Simulation summary

Formula; System; Method; Remark; non-local dispersion part of the adsorption energy [eV]
MgCp2 adsorbed on hydroxylated rutile SnO2(110), with 4.7 terminal OH and 4.7 bridging OH per nm²; 0.78 intact molecules per nm²; r²SCAN+rVV10; "partly dissociated, with a bond stretched by over 18%; the gap nearly closes, so it's sensitive to the cell and method"; -0.50